Within DFT-PBEsol, a neutral Nb interstitial in NbP in P-6m2 (36-atom cell) is found to have a maximum displacement of a host atom from its unrelaxed position of 1.650 angstrom.
Neutral interstitial Li in diamond (C) (calculated in a cell of 32 atoms) was studied in DFT-PBE, where its maximum displacement of a host atom from its unrelaxed position equals 0.090 angstrom.
Within PBE+D3(BJ), a neutral Li interstitial in α-SnO in P4/nmm (under -0.75% of biaxial strain in the (001) plane, 32-atom cell) is found to have a maximum displacement of a host atom from its unrelaxed position of 0.234 angstrom.
Within DFT-PBE, a neutral O-site vacancy in hexagonal LaAgO2 in P63/mmc (calculated in a cell of 32 atoms) is found to have a maximum displacement of a host atom from its unrelaxed position of 0.395 angstrom.
Within DFT-PBEsol, neutral interstitial N in trigonal PtCuAl3 in P3m1 (calculated in a cell of 30 atoms) is found to have a maximum displacement of a host atom from its unrelaxed position of 0.327 angstrom.
Within DFT-PBEsol, neutral interstitial H in orthorhombic Re2RuPtSi2 in Pmn21 (calculated in a cell of 24 atoms) is found to have a maximum displacement of a host atom from its unrelaxed position of 0.098 angstrom.
Within DFT-PBEsol, neutral interstitial O in rhombohedral Zr2CN in R-3m (calculated in a cell of 28 atoms) is found to have a maximum displacement of a host atom from its unrelaxed position of 0.270 angstrom.
Within DFT-r2SCAN, neutral interstitial C in dhcp Pd (calculated in a cell of 36 atoms) is found to have a maximum displacement of a host atom from its unrelaxed position of 0.057 angstrom.
A neutral P interstitial in NiSi3P4 in I-42m (32-atom cell) was studied in DFT-PBEsol, where its maximum displacement of a host atom from its unrelaxed position equals 0.952 angstrom.
Within PBE+D3(BJ), a neutral H interstitial in MgPb3I8 in P2/m (24-atom cell) is found to have a maximum displacement of a host atom from its unrelaxed position of 0.154 angstrom.
Within PBE+D3(BJ), a neutral H interstitial in TaMo3S8 in P-6m2 (36-atom cell) is found to have a maximum displacement of a host atom from its unrelaxed position of 0.090 angstrom.
Within DFT-r2SCAN, the neutral N self-interstitial in rhombohedral Zr3CN in R3c (calculated in a cell of 30 atoms) is found to have a maximum displacement of a host atom from its unrelaxed position of 0.138 angstrom.